Calculated properties

sellaite (F2Mg), Sr dopant on a Mg site; r2SCAN; closest strontium–fluorine distance, charge state 0 2.27 Å; displacement of Sr from the lattice site in charge state 0 0.02 Å